Within PET-OMAD-S (machine-learned potential), trigonal InSc2N3 (P3m1) (remark: without LO-TO splitting) is found to have a highest phonon wavenumber at q = 0 (without LO–TO splitting) of 632 cm^-1.

Within PBE, antifluorite Li2Te (Fm-3m) is found to have an electron effective mass of 0.35 m0.